Simulation summary

At the r2SCAN+rVV10 level, substitutional Sn on the S site (Sn_S) in triclinic ordered GeSe₀.₇₅S₀.₂₅ (space group P1̄) (ordered alloy) shows a nearest-neighbor Sn-Ge distance (charge state +4) of 2.71 Å, an off-centre displacement of the Sn atom at charge +4 of 1.74 Å, a nearest-neighbor Sn-Ge distance (charge state +2) of 2.67 Å, an off-centre displacement of the Sn atom at charge +2 of 0.64 Å, a nearest-neighbor Sn-Ge distance (charge state 0) of 2.68 Å and an off-centre displacement of the Sn atom at charge 0 of 0.15 Å.